DFT results

When the substitutional W-F pair (both on Cu sites) in copper (space group Fm3̄m) (108-site supercell, pair separation 2.07 Å, lattice-site separation 2.53 Å, 4 common host neighbors) is calculated with r2SCAN, the shortest F-Cu distance is 2.46 Å and the displacement of F off the lattice site is 0.35 Å.